{"compound": "substitutional Zn on an Al site near the amorphous Al2O3/amorphous InGaZnO4 interface", "system": "within a-InGaZnO4, 0.0 Å beyond interface 1, first shell of 5 O", "method": "HSE06 hybrid DFT", "remark": "one site in one model; this method missed its lab check", "isotropic O-17 hyperfine coupling of the atom with the most spin (charge state 0) [MHz]": -37.0}
{"compound": "substitutional C on an Hf site near the amorphous HfO2/amorphous SiO2 interface", "system": "within a-SiO2, 0.1 Å beyond interface 2, first shell of 7 O", "method": "HSE06 hybrid DFT", "remark": "one site in one model; this method missed its lab check", "isotropic O-17 hyperfine coupling of the atom with the most spin (charge state +1) [MHz]": -47.6}
{"compound": "interstitial O atom in the vicinity of the a-HfO2/a-InGa3Zn2O8 interface", "system": "depth of 0.7 Å in amorphous HfO2 from interface 1, 1 O neighbor(s) in charge state +2, 2 Hf and 2 Zn neighbor(s) in charge state -2", "method": "HSE06 hybrid DFT", "remark": "one site in one model; this method missed its lab check", "isotropic O-17 hyperfine coupling of the atom with the most spin (charge state -1) [MHz]": -65.6}
{"compound": "Sn on Ga's site with added F near the interface of amorphous HfO2 on amorphous InGaZnO4", "system": "1.1 Å into the amorphous InGaZnO4 from interface 1", "method": "HSE06 hybrid DFT", "remark": "one site in one model; this method missed its lab check", "isotropic O-17 hyperfine coupling of the atom with the most spin (charge state +1) [MHz]": -55.5}